Formula, Symmetry, System, Theory, Remark, Result, experiment
L10 NiFe, P4/mmm, -, GGA-PBE, -, net magnetization 1.58 Bohr magnetons per atom, "Fe0.5Ni0.5 (alloy, Fm-3m): saturation moment per atom = 1.56 μB (single crystal, 300 K, disordered, volume magnetization)"
GaScN2, P-4m2, "neutral H interstitial, 32-atom cell, from the pure elements", GGA-PBEsol, doubtful: it includes the strain energy of another functional's geometry, energy of formation 1.09 eV, -
CdBa₃F₈, No. 6, "lutetium substituting for barium (LuBa) (site 1 of 3), 1/6 substitution", GGA-PBEsol, -, a-axis length 6.340 angstrom; lattice constant b 4.068 angstrom; lattice constant c 7.787 angstrom; mean dopant–neighbour distance over the 9 closest atoms 2.528 angstrom; relative variation of the volume per atom 1.544 %, -
Mn₂BaP₂, No. 139, -, GGA-PBEsol, -, net magnetization 0.54 Bohr magnetons per atom, -
GaP, No. 119, "aluminum substituting for gallium (AlGa), 1-in-16 doping, with +2.4% equibiaxial strain parallel to (001)", GGA-PBEsol, -, calculated maximum gap around the Fermi energy 1.104 eV; calculated occupied-unoccupied gap 1.104 eV, GaP (F-43m): band gap = 2.24 eV (p-type)
Ti₂HfSi₃C₆, No. 8, -, GGA-PBE, -, a-axis length 5.601 angstrom; lattice constant b 9.705 angstrom; lattice constant c 5.762 angstrom; calculated density 4.824 g cm⁻³; mean NN distance 1.953 angstrom; conventional-cell β 108.8 degrees, -
1T-HfS₂, No. 164, "2D sheet, 3 layers thick", optB88-vdW, -, electron affinity 5.42 eV, -
Cr2SbBr2I, Pmm2, "sheet, 1 layer", LDA, -, spin polarisation in the vicinity of the Fermi level 85.91 %; maximum local spin moment 3.728 μ_B, -
O3-type CrNaS₂, -, -, HSEsol, -, maximum local spin moment 2.890 μ_B, "ordered moment = 2.48 μB (for Cr, powder neutron diffraction)"
Bi₃SbSeTe₅, -, "neutral vacant tellurium site (VTe) (site 5 of 5) in a sheet, 20 atoms/cell", WC, -, calculated maximum gap around the Fermi energy 0.442 eV; calculated occupied-unoccupied gap 0.442 eV, -
AlN, F-43m, "(110) surface, 9.2 Å film", MEAM (force field), -, surface formation energy 1.80 J/m2, -
HfPt2SeTe5, P3m1, "P substituting for Te (site 4 of 5), 1 in 20", PBE+D3(BJ), -, ΔE_sub 0.50 eV, -